Calculated properties

With HSE06 hybrid DFT, we obtain for Mg3ZnGa2P2N8 in P1 a lattice constant a of 5.080 Å, a lattice constant b of 5.597 Å, a lattice constant c of 6.115 Å, a density of 4.314 g/cm³ and a mean distance to the nearest neighbour of 1.777 Å.